DFT results

C12H10Br2HgN2 (P-1)
functional: r2SCAN+rVV10
number of electrons in occupied 2p states per C atom: 2.8
VBM-referenced center of mass of the occupied C 2p partial DOS: -4.80 eV
number of electrons in occupied 4p states per Br atom: 5.6
VBM-referenced center of mass of the occupied Br 4p partial DOS: -0.97 eV